Q: What does r2SCAN+rVV10 give for VN2S6 [R3] (+2.25% biaxial strain in the (0001) plane, other dimensions held)?
A: The electronic density of states near the Fermi level (within about 0.2 eV) is 0.369 states/eV per atom.